We ran HSE06@PBE on CdHgZn$_2$S$_4$ (space group P1) (P1-ordered, unlike-pair fraction 54%) and found that its theoretical band gap E$_g$ is 2.00 eV.